Q: What does r2SCAN with HSE06's shift give for a-Ta0.5Ti0.42Zr0.08O2.25 (remark: a learned potential made the glass)?
A: The computed Tauc gap is 4.25 eV and the refractive index at 633 nm is 2.219.